Computed values

| Crystal | Symmetry | Functional | Reflectivity for light of wavelength 450 nm [%] | Reflectivity for light of wavelength 550 nm [%] | Reflectivity for light of wavelength 633 nm [%] | Reflectivity for light of wavelength 650 nm [%] |
|---|---|---|---|---|---|---|
| CoCu3Be4 | P4/mmm | r²SCAN | 61 | 71 | 74 | 75 |
| Ca$_{5}$YS$_{6}$ | No. 12 | r²SCAN | 13 | 9 | 7 | 6 |
| Y5NbRu6 | Immm | r²SCAN | 43 | 47 | 50 | 50 |
| Cu$_{2}$AgAu$_{2}$ | No. 127 | r²SCAN | 59 | 61 | 67 | 70 |
| Ca3Pt | Pnma | r²SCAN | 48 | 62 | 63 | 63 |
| SrCaAgSi$_{3}$ | No. 69 | r²SCAN | 46 | 39 | 38 | 38 |
| SrCaCu$_{2}$Ga$_{2}$ | No. 164 | r²SCAN | 67 | 68 | 72 | 73 |
| Ac$_{2}$Zn$_{6}$Si$_{3}$ | No. 189 | r²SCAN | 60 | 59 | 57 | 56 |
| Sc$_{3}$InP | No. 221 | r²SCAN | 36 | 58 | 59 | 58 |
| ZrCuSi | Pnma | r²SCAN | 46 | 49 | 49 | 49 |
| Sr$_{4}$Ni$_{3}$C$_{5}$ | No. 12 | r²SCAN | 30 | 34 | 32 | 32 |
| Ti$_{4}$GaAsN$_{2}$ | No. 187 | r²SCAN | 53 | 55 | 53 | 53 |
| Y2Pt2Al | C2/c | r²SCAN | 44 | 53 | 59 | 60 |
| La$_{3}$CoZn | No. 12 | r²SCAN | 59 | 61 | 58 | 58 |
| Mn$_{2}$Ni$_{9}$Al | No. 123 | r²SCAN | 59 | 63 | 61 | 60 |
| Ba$_{3}$Au$_{3}$P$_{2}$ | No. 63 | r2SCAN+rVV10 | 39 | 44 | 42 | 41 |
| HfFeNiAl | No. 216 | r²SCAN | 40 | 45 | 50 | 50 |
| Ca$_{3}$Zn$_{3}$In | No. 12 | r²SCAN | 56 | 62 | 68 | 68 |
| Sr$_{3}$Ga$_{2}$Ge$_{2}$ | No. 12 | r²SCAN | 43 | 42 | 39 | 40 |
| Cu$_{8}$AgAl$_{4}$ | No. 25 | r²SCAN | 61 | 63 | 64 | 65 |
| TaWIr$_{2}$ | No. 51 | r²SCAN | 56 | 51 | 50 | 50 |
| Sc$_{5}$CO$_{5}$ | No. 12 | r²SCAN | 19 | 12 | 8 | 8 |
| CrFeRh2 | Pmmm | r²SCAN | 64 | 66 | 66 | 67 |
| Sc6RuRh5 | Cmmm | r²SCAN | 32 | 44 | 59 | 61 |